DFT results

Task: estimate the DD-PBE0 on HSE06 geometries result for the Se_O defect in baddeleyite-type HfO2 (charge -1, spin 1/2, on the O site with 3 Hf at a mean 2.08 Å, about C1 symmetry, nucleus: Hf with 7 O at 2.05 to 2.24 Å, 3.48 Å from the atom with the most spin).
Answer: spin-up minus spin-down electron count in the atom's Voronoi cell 0.013 electrons